HSE gives interstitial oxygen in a stack of amorphous HfO2 sandwiched between TiN(111) electrodes with 5.2 more O atoms per nm² (distance to the outermost electrode plane 1.3 Å, interface 2, sheet density 8.6×10¹³ cm⁻²) (remark: one site in one model; the defect moves or rebonds away from this site; run without spin) a number of electrons transferred from the defect to the electrode (Bader) of 0.04 and a QTAIM atomic charge of O of -1.43 e.
ωB97M-V//PBE0-D3(BJ) gives the gas-phase reaction ZnMe(NEtMe) → ZnHMe + MeN=CHMe (remark: not checked against measurements) a ΔH‡ (298 K), one step of 167.9 kJ mol⁻¹, a ΔG‡ (298 K, 1 bar), one step of 168 kJ mol⁻¹, a ΔG‡ (500 K, 1 bar), one step of 168 kJ mol⁻¹ and a ΔG‡ (700 K, 1 bar), one step of 167 kJ mol⁻¹.